r2SCAN gives the Σ3 (111)[1-10] symmetric tilt grain boundary in bcc Nb (remark: a lower structure of the clean boundary exists) a nearest-neighbour Nb–Nb spacing (minimum) of 2.49 angstrom.